Computed values

formula; space group; method; conduction-band effective mass [m0]
ordered Rb1.5K0.5Se; P-4m2, tetragonal; WC; 0.31
Ba2ZrGeO6; P4/mmm, tetragonal; GGA-PBEsol; 0.31